Calculated properties

We ran CCSD(T)//ωB97X-D3(BJ) on the MoCl(OH) + O⁺ + 2e⁻ channel in the electron ionization of gas-phase MoOCl(OH) (remark: not checked against measurements; some of this molecule's thresholds have a large triples correction) and found that its thermochemical threshold E_th(0 K) is 20.32 eV.
When the gas-phase dissociative electron attachment e⁻ + CuCp(PF3) → CuCp + PF3⁻ is calculated with r2SCAN-D4//ωB97X-D3(BJ) (remark: not checked against measurements), the thermochemical threshold E_th(0 K) is 2.56 eV.
When the reaction P(O)H2(g) + e⁻ → PH2⁺(g) + O(g) + 2e⁻ is calculated with CCSD(T)//ωB97X-D3(BJ) (remark: not checked against measurements), the thermochemical threshold E_th(0 K) is 14.35 eV.
We ran CCSD(T)//ωB97X-D3(BJ) on gas-phase negative ion formation via e⁻ + SnCl2(AsH3) → SnCl(AsH3) + Cl⁻ (remark: not checked against measurements) and found that its thermochemical threshold E_th(0 K) is 0.43 eV.
We ran ωB97M-V//ωB97X-D3(BJ) on the dissociative attachment of a free electron to AsF4 (gas phase, products AsF3⁻ and F) (remark: not checked against measurements) and found that its thermochemical threshold E_th(0 K) is 0.78 eV.
When the MoO2I + Cl⁺ + 2e⁻ channel in the electron ionization of gas-phase MoO2ClI is calculated with B2GP-PLYP-D3(BJ)//ωB97X-D3(BJ) (remark: not checked against measurements), the thermochemical threshold E_th(0 K) is 17.28 eV.
We ran PBE0-D3(BJ)//ωB97X-D3(BJ) on the gas-phase dissociative ionization e⁻ + GaMe2Et → GaMeEt + CH3⁺ + 2 e⁻ (remark: not checked against measurements) and found that its thermochemical threshold E_th(0 K) is 13.10 eV.
We ran PBE0-D3(BJ)//ωB97X-D3(BJ) on dissociative electron attachment to gas-phase CF3OCF=CF2 giving F⁻ + CF3OCCF2 (parent molecule: perfluoro(methyl vinyl ether)) (remark: not checked against measurements) and found that its thermochemical threshold E_th(0 K) is 1.94 eV.
We ran r2SCAN-D4//ωB97X-D3(BJ) on the gas-phase dissociative ionization e⁻ + B(allyl)Me2 → B(allyl)Me⁺ + CH3 + 2 e⁻ (remark: not checked against measurements) and found that its thermochemical threshold E_th(0 K) is 10.02 eV.
When the gas-phase ion-pair dissociation e⁻ + AsF2Br → AsFBr⁺ + F⁻ + e⁻ is calculated with ωB97M-V//ωB97X-D3(BJ) (remark: not checked against measurements), the thermochemical threshold E_th(0 K) is 10.00 eV.
When the dissociative attachment of a free electron to TiCl3(O2CH) (gas phase, products TiCl2(O2CH)⁻ and Cl) is calculated with PBE0-D3(BJ)//ωB97X-D3(BJ) (remark: not checked against measurements), the thermochemical threshold E_th(0 K) is 1.67 eV.
We ran PBE0-D3(BJ)//ωB97X-D3(BJ) on the gas-phase ion-pair dissociation e⁻ + BCl(OH)2 → B(OH)2⁺ + Cl⁻ + e⁻ (remark: not checked against measurements) and found that its thermochemical threshold E_th(0 K) is 8.48 eV.
When gas-phase negative ion formation via e⁻ + AlH3(PH3) → AlH2(PH3) + H⁻ is calculated with PBE0-D3(BJ)//ωB97X-D3(BJ) (remark: not checked against measurements), the thermochemical threshold E_th(0 K) is 2.77 eV.
When gas-phase negative ion formation via e⁻ + CoO(OH) → Co(OH) + O⁻ is calculated with CCSD(T)//ωB97X-D3(BJ) (remark: not checked against measurements; some of this molecule's thresholds have a large triples correction), the thermochemical threshold E_th(0 K) is 3.30 eV.
We ran B2GP-PLYP-D3(BJ)//ωB97X-D3(BJ) on the gas-phase dissociative electron attachment e⁻ + Ti(C5Me5)(OMe) → Ti(OMe)⁻ + C5Me5 (remark: not checked against measurements) and found that its thermochemical threshold E_th(0 K) is 3.86 eV.
When the gas-phase dissociative ionization e⁻ + Nb(NtBu)(NEt2)2 → Nb(NtBu)(NEt2)⁺ (rearranged) + NEt2 + 2 e⁻ is calculated with ωB97M-V//ωB97X-D3(BJ) (remark: not checked against measurements), the thermochemical threshold E_th(0 K) is 9.28 eV.